Formula & Case & Method & Remark & Charge state stable for all Fermi levels in the Si band gap [e] \\
\hline
dangling bond on a Si atom back-bonded to three Si atoms, with S added, near the interface between HfO₂ and Si(001) & d = 0.6 Å into Si, interface 1: upper Si(001)/HfO₂ & HISS & one site in one model; shallow levels aren't counted; a lower structure may be missing; the passivant also bonds to other atoms; the defect moves or rebonds away from this site & 0.00 \\
near-interface V_O in a HfO₂/SiO₂/Si(001) heterostructure & interface 3 (2nd SiO₂/HfO₂) + 0.1 Å into a-HfO₂, site bonded to 2 Hf plus 1 Si & TASK & one site in one model; shallow levels aren't counted & 0.00 \\